| Compound | Space group | Theory | Index of refraction | Linear birefringence | experiment |
|---|---|---|---|---|---|
| wolframite-type MnMoO4 | P2/c | HSE06, on the structure from r²SCAN+U, of the electrons alone, at long wavelengths | 2.358 | 0.232 | MnMoO4 (C2/m): refractive index = 2.11 (mean index, strongly birefringent) |
| tetragonal Sr3Ga2O6 | I4/mmm, No. 139 | HSE06, of the electrons alone, at long wavelengths | 1.887 | 0.060 | - |
| pyrite-type MgSe2 | - | r²SCAN, of the electrons alone, at long wavelengths | 2.547 | 0.000 | - |
| zinc metagermanate ilmenite | - | r²SCAN, of the electrons alone, at long wavelengths | 2.002 | 0.043 | - |
| sinoite (disilicon dinitride oxide) | - | HSE06, of the electrons alone, at long wavelengths | 1.769 | 0.102 | refractive index = 1.855 (sinoite, at 589 nm, greatest principal value) |
| SrCuF4 | I4/mcm | HSE06, of the electrons alone, at long wavelengths | 1.489 | 0.023 | - |
| trigonal PbNiIO6 | P312, No. 149 | HSE06, of the electrons alone, at long wavelengths | 2.190 | 0.172 | - |
| rhombohedral Sr2Zr7O16 | R-3, No. 148 | r²SCAN0, of the electrons alone, at long wavelengths | 2.003 | 0.033 | - |
| alpha-lanthanum(III) sulfide | - | r²SCAN, of the electrons alone, at long wavelengths | 2.625 | 0.041 | La2S3 (phase not stated): refractive index = 2.85 (at 589 nm, only one index listed) |
| CoAl2O4 | Fd-3m | HSE06, on the structure from r²SCAN+U, of the electrons alone, at long wavelengths | 1.816 | 0.000 | refractive index = 1.74 (pigment, visible light) |
| holmium dititanate pyrochlore | - | r²SCAN, of the electrons alone, at long wavelengths | 2.326 | 0.000 | - |
| InGa2AlO6 | C2/c | r²SCAN, of the electrons alone, at long wavelengths | 1.911 | 0.046 | - |
| scheelite-type scandium orthovanadate | I41/a, No. 88 | r²SCAN, of the electrons alone, at long wavelengths | 2.351 | 0.166 | - |
| triclinic Co3Ga4(PO4)6 | P-1, No. 2 | HSE06, on the structure from r²SCAN+U, of the electrons alone, at long wavelengths | 1.733 | 0.027 | - |
| monoclinic ZrSi2O6 | C2/c, No. 15 | r²SCAN, of the electrons alone, at long wavelengths | 1.729 | 0.058 | - |
| powellite (calcium molybdenum oxide) | - | r²SCAN, of the electrons alone, at long wavelengths | 1.935 | 0.003 | refractive index = 1.974 (powellite, tetragonal, at 589 nm), size of the birefringence = 0.011 (powellite, at 589 nm) |
| monoclinic IrSi7O16 | C2, No. 5 | HSE06, on the structure from r²SCAN, of the electrons alone, at long wavelengths | 1.552 | 0.112 | - |
| hexagonal Bi2Ge2Te5 | P-3m1, No. 164 | r²SCAN, of the electrons alone, at long wavelengths | 5.892 | 1.151 | - |
| olivine-type cadmium orthogermanate | - | HSEsol, of the electrons alone, at long wavelengths | 1.899 | 0.067 | - |
| rhombohedral Ba2BiSbO6 | - | r²SCAN, of the electrons alone, at long wavelengths | 2.214 | 0.031 | - |
| monoclinic MgInF5 | C2/c, No. 15 | r²SCAN, of the electrons alone, at long wavelengths | 1.453 | 0.018 | - |
| orthorhombic ZrNbO4F | P2221, No. 17 | r²SCAN, of the electrons alone, at long wavelengths | 2.067 | 0.289 | - |